formula & space group & case & functional & remark & result & experiment \\
\hline
clean (100) surface of TiN & - & reaction [C4H10O3P]* + Mo(cht)(CO)3 → [C4H10O3P]Mo(cht)(CO)2* + CO (Mo(cht)(CO)3 = tricarbonyl(cycloheptatriene)molybdenum) at a full inhibitor layer of butylphosphonic acid (bound by BuPO3H2 → PC4H10O3* + ½ H2; 5.6 per nm²), 1.78 nm² cell, gas at 10 Pa & transition-state theory on optB88-vdW//r2SCAN+rVV10 & not checked against measurements; a structure isn't fully relaxed; from a constrained structure, not a true saddle; the final products' energy is unknown; with estimated vibrations & log10 of net reaction events per site per second at 150 °C, disregarding competing reactions -110.7; log10 of net reaction events per site per second at 250 °C, disregarding competing reactions -90.2; log10 of net reaction events per site per second at 350 °C, disregarding competing reactions -76.2 & - \\
tin substituting for indium together with added hydrogen near the amorphous HfO$_{2}$/amorphous In$_{2}$O$_{3}$ interface & - & 0.3 Å into the amorphous In2O3 from interface 1 & TASK & one site in one model; shallow levels aren't counted; its depth differs with its charge & thermodynamically stable charge state for all Fermi levels in the gap of amorphous In$_{2}$O$_{3}$ 2 e & - \\
PtAl & P2$_{1}$3 & freestanding 1.71 nm (100) film, 14 atomic layers, both faces Al/Pt-terminated and cut 0.92 Å above the next Al/Pt layer, 300 K, current along the less conductive in-plane <100> axis & RPBE on rescaled r2SCAN geometries & not checked against measurements & Sharvin conductance per unit width with E$_{F}$ shifted by -0.2 eV 5.56 G₀/nm; Sharvin conductance per unit width with E$_{F}$ shifted by -0.1 eV 4.40 G₀/nm; Sharvin conductance per unit width with E$_{F}$ shifted by +0.1 eV 5.87 G₀/nm; Sharvin conductance per unit width with E$_{F}$ shifted by +0.2 eV 6.84 G₀/nm & - \\
MoP & P$\bar{6}$m2 & - & RPBE & - & lattice parameter a 3.257 angstrom; lattice constant c 3.206 angstrom & a = 3.23, c = 3.2 Å (WC type) \\
a single Cu adatom at a B step (with a triangular microfacet), with In in every second site of its edge, of Cu(111) & - & - & RPBE & the same calculation in r2SCAN+rVV10 missed its lab check on barriers; the adatom is metastable, as it's lower once it enters or rearranges the surface; the added element's arrangement is assumed & upper-terrace diffusion barrier (hopping) 0.054 eV; step-edge diffusion barrier (hopping along the step's foot) 0.310 eV; barrier for adatom descent by rolling over the step edge, from the upper-edge site 0.430 eV; Ehrlich–Schwöbel barrier via hopping (saddle-point energy at the step minus that on the terrace) 0.330 eV; descent saddle-point energy for the exchange mechanism, relative to the upper-edge adsorption site 0.083 eV; E$_{ES}$ (exchange), descent saddle relative to terrace saddle -0.017 eV & - \\
a free-standing (111) film of 5 cation layers cut from rhombohedral (R3) HfO2 & - & indexed on a 5.1 × 5.1 × 5.1 Å cell, with 2 H2O taken up on each face per 44 Å² cell, faces named by its polarization as cut & r2SCAN on r2SCAN+rVV10 geometries & not checked against measurements & relative energy of the parent bulk polymorph, referenced to bulk monoclinic P21/c 203.7 meV per cation & - \\
cubic Dy$_{2}$O$_{3}$ & - & P substituting for Dy (P$_\text{Dy}$), on the 8a site with 6 O neighbours at a mean 2.28 Å, with the pure elements as reservoirs & rev-vdW-DF2 with HSE06 band edges & the guest's 4f shell is frozen; not checked against measurements & E$_{form}$ (E$_{F}$ at midgap) 6.00 eV; most stable charge state with the Fermi level at midgap 2 e & - \\
isolated neutral Mn–Y atom pair & - & lowest electronic state found, head-on collision, by centre-of-mass energy & scalar-relativistic LDA & not checked against measurements & closest-approach distance at 1 eV 1.597 angstrom; closest-approach distance at 3 eV 1.528 angstrom; closest-approach distance at 10 eV 1.391 angstrom; closest-approach distance at 30 eV 1.219 angstrom; closest-approach distance at 100 eV 0.997 angstrom; closest-approach distance at 300 eV 0.797 angstrom & - \\
(0001) surface of β-Si$_{3}$N$_{4}$ covered by 6.0 NH$_{2}$ and 6.0 NH per nm² & - & reaction N-SiH(NMe2)2* + H → N-SiH(NMe2)* + HNMe2 (ligand's removal by a hydrogen atom; following N-H* + SiH(NMe2)3 → N-SiH(NMe2)2* + HNMe2; the grafted Si is bonded to one NH of the surface), 1.50 nm² cell & r2SCAN+rVV10 & not checked against measurements & adsorption energy before reaction, E(adsorbed) − E(separated) -0.24 eV; E$_{rxn}$ (separated products vs. separated reactants) 0.03 eV & - \\
rhombohedral InGaZnO$_{4}$ (R3m) with W substituting for 25% of the In (3.1×10²¹ dopants per cm³) & - & crystal with Ga and Zn in separate layers, periodic array of neutral dopants, at the undoped r2SCAN lattice, no spin-orbit coupling & LAK on r2SCAN geometries & not checked against measurements; dopant states pin the Fermi level, so the carrier count is an estimate & band velocity relative to the undoped band's (corrected for the array's band folding, conduction band, at the level that 0.5 electrons per dopant would reach) 0.96; spectral weight kept by the unfolded band (conduction band, at the level that 0.5 electrons per dopant would reach) 94 %; share of the band on W (conduction band, at the level that 0.5 electrons per dopant would reach) 3.4 %; share of the band on the replaced atom before doping (conduction band, at the level that 0.5 electrons per dopant would reach) 6.1 % & - \\
SiO$_{2}$ on the (001) surface of Si$_{0.5}$Ge$_{0.5}$ constrained in plane to the silicon lattice & - & Si atom (bonded to 1 H at 1.50 Å and 4 O at 1.68 to 1.76 Å; bonded to the added H; 3.3 Å into the amorphous SiO2 from the interface) at interstitial H (charge -1; 4.5 Å into the amorphous SiO2 from the interface) in a stack & r2SCAN ΔSCF on HSE06 geometries & atoms' shifts narrowly missed their lab check; one small model of the interface; the alloy is an ordered stand-in; the frozen core made Si's shifts 12% too large in test molecules; includes this model's interface dipole & Si 2p CLS vs. the mean BE in the defect-free Si$_{0.5}$Ge$_{0.5}$ interior 1.87 eV & - \\
bond scission of adsorbed SiF$_{2}$N(CH$_{3}$)$_{2}$ that gives N(CH$_{3}$)$_{2}$* and SiF$_{2}$* on the Si-terminated (111) surface of NiSi$_{2}$ & - & - & optB88-vdW//rev-vdW-DF2 & the same calculation in rev-vdW-DF2 missed its lab check & E$_{TS}$ − E$_{IS}$, with the adsorbed reactant as initial state 0.61 eV & - \\
bare CoSi2(111), ending in a Si-Co-Si trilayer & - & Hf atom (in Cl3Hf; bonded to 3 Cl, and to 4 Si and 3 Co of the surface) of reacted HfCl4 (split into Cl3Hf (on Co and Si) and Cl (on Co and Si)), coverage 0.91 per nm² & RPBE ΔSCF on r2SCAN+rVV10 geometries & its lab check passed, but had no case like this; its calibration, in a metal, may not carry over; other products may be lower; less sure for a transition metal in a compound & BE(Hf 4f7/2) relative to the Fermi edge with single-line experimental calibration 15.52 eV & - \\
CuAl2-type AgIn$_{2}$ & - & (111) top surface, current along [10-1], single crystal with fully diffuse surfaces & r2SCAN + a Boltzmann size-effect model & not checked against measurements; its bulk resistivity comes from a calculation that missed its lab check & film resistivity ρ at t = 5 nm, T = 295 K 23.5 μΩ-cm; film resistivity ρ at t = 10 nm, T = 295 K 18.0 μΩ-cm; film resistivity ρ at t = 20 nm, T = 295 K 15.3 μΩ-cm & - \\
gaseous MoCl2Br & - & name: bromodichloromolybdenum & PBE0-D3(BJ)//ωB97X-D3(BJ) & not checked against measurements & vertical ionisation energy (VIE) 9.04 eV; adiabatic ionization energy 8.85 eV; electron affinity (vertical) 1.85 eV; adiabatic electron affinity E$_{ea}$ 2.48 eV; first VDE of the corresponding monoanion 3.10 eV & - \\
InP & F$\bar{4}$3m & in tension along [110], other stresses relaxed & r2SCAN & - & dilatation at 1% applied strain in tension 0.4 %; dilatation at 2.5% applied strain in tension 1.1 %; dilatation at 5% applied strain in tension 2.0 %; dilatation at 7.5% applied strain in tension 2.9 %; dilatation at 10% applied strain in tension 3.7 %; dilatation at 12.5% applied strain in tension 4.3 % & - \\
wurtzite-type Zn$_{0.67}$Mg$_{0.33}$O substituted with lithium on 4.17% of the cation sites and compensating oxygen vacancies on 2.08% of the oxygen sites & - & stress-free, one quasi-random Zn30Mg16Li2O47 cell & r2SCAN+rVV10 & not checked against measurements & kt² 14.8 % & - \\
CH3N(C)CH2CHNC adsorbed on Al/Co-terminated CoAl(110) & - & - & RPBE//rev-vdW-DF2 & the same calculation in rev-vdW-DF2 missed its lab check & E$_{form}$ (ref. CH$_{4}$(g), NH$_{3}$(g), H$_{2}$(g)) 7.77 eV & - \\
the reaction Ru(CH2CHCHCH2)(PhEt)* → Ru(CH2CHCHCH)(PhEt)* + H* on Ru(0001) precovered with 3.8 NH per nm² & - & 1.59 nm² cell, PhEt: ethylbenzene & harmonic transition-state theory on optB88-vdW//rev-vdW-DF2 & the same calculation in rev-vdW-DF2 missed its lab check on clean surfaces' barriers; may be too fast, as any rise to the separated fragments isn't counted & log10 k$_{fwd}$ (s⁻¹) at 200 °C 8.5; log10 k$_{fwd}$ (s⁻¹) at 300 °C 9.2; log10 k$_{fwd}$ (s⁻¹) at 400 °C 9.7; decadic logarithm of the reactive sticking coefficient at 300 °C in the absence of blocking by the layer 0.0 & - \\
wurtzite GaN & P6$_{3}$mc & Pt in an interstitial position (Pt$_\text{i}$), net spin 0 μB at charge +2 and 1 μB at charge +1 & DD-r2SCAN & - & ε(+2/+1) − E$_{v}$ 0.86 eV; E$_{c}$ − ε(+2/+1) 2.83 eV & - \\
gaseous pyrazine & - & - & ωB97X-D3(BJ) & - & vibrational zero-point energy 2.113 eV & - \\
wurtzite-type Al$_{0.67}$Sc$_{0.33}$N substituted with beryllium on 18.8% of the cation sites and compensating nitrogen vacancies on 6.25% of the nitrogen sites & - & stress-free, one quasi-random Al23Sc16Be9N45 cell & LDA & not checked against measurements & lattice parameter a 3.286 angstrom; c 4.660 angstrom & - \\
hydroxylated monoclinic ZrO$_{2}$($\bar{1}$11) facet bearing 4.5 bridging OH groups per square nanometer & - & reaction [C4H10O3P]H* + Ru(EtCp)2 → [C4H10O3P]Ru(EtCp)* + EtCpH (Ru(EtCp)2 = bis(ethylcyclopentadienyl)ruthenium) at a full inhibitor layer of butylphosphonic acid (bound by BuPO3H2 + OH* → PC4H10O3* + H2O; 4.5 per nm²), 1.33 nm² cell, gas at 10 Pa & transition-state theory on ωB97M-V//r2SCAN+rVV10 & not checked against measurements; the reference layer relaxed to a lower form; with estimated vibrations & log10 of net reaction events per site per second at 150 °C, disregarding competing reactions -29.2; log10 of net reaction events per site per second at 250 °C, disregarding competing reactions -24.0; log10 of net reaction events per site per second at 350 °C, disregarding competing reactions -20.4 & - \\
Sr dopant on the Zr site at the 180° (010) domain wall in orthorhombic Pca2_1 ZrO$_{2}$ & - & with the tetragonal pattern kept and the polar layers in register, charge -2, defect at (0, 0, 0) of the non-polar parent's cell, one defect per 54 Å² of wall, wall moving with oxygen staying in its cation tetrahedron & LDA on r2SCAN+rVV10 geometries & not checked against measurements & activation energy for motion of an equal area of pristine domain wall 0.174 eV & - \\